{"formula": "step Ru(acac)2(CO)2* → Ru(CH3C(O)CHC(CH2)O)(acac)(CO)2* + H* on the (0001) face of ruthenium precovered by 5.0 O atoms per nm²", "case": "1.59 nm² cell, acac: acetylacetonate", "xc": "harmonic transition-state theory on rev-vdW-DF2", "remark": "this method missed its lab check on clean surfaces' barriers; may be too fast, as any rise to the separated fragments isn't counted", "log10(k1/s⁻¹), forward step, T = 200 °C": 12.6, "log10(k1/s⁻¹), forward step, T = 300 °C": 12.5, "log10(k1/s⁻¹), forward step, T = 400 °C": 12.5}